Computed values

Crystal  Case  Theory  Remark  Result
tausonite (strontium titanium oxide)  Mo in an interstitial position  DD-RSH-CAM  a lower state may be missing; this method missed its lab check on levels  zero phonon line (hole capture at charge +4) 2.37 eV; relaxation energy (hole capture at charge +4) 1.41 eV; mean phonon energy (hole capture at charge +4) 65 meV; classical barrier to nonradiative capture (hole capture at charge +4) 0.16 eV; emission peak if radiative (hole capture at charge +4) 0.96 eV; emission width at 300 K (hole capture at charge +4) 0.77 eV
Pt(111) without adsorbates  one impact of a neutral 4 eV Xe atom, incident axis tilted 45° from the surface normal, two top-layer Pt atoms 1.37 and 0.74 Å off axis, slab T = 0 K, depth from the top host atom (+ below, − above)  r²SCAN molecular dynamics  one trajectory, not a mean  gain in potential energy (at 1.3 fs) -0.06 eV; gain in potential energy (at 27.2 fs) -0.09 eV; gain in potential energy (at 53.7 fs) -0.11 eV; gain in potential energy (at 80.2 fs) -0.03 eV; gain in potential energy (at 107.3 fs) 0.27 eV; gain in potential energy (at 136.3 fs) 1.44 eV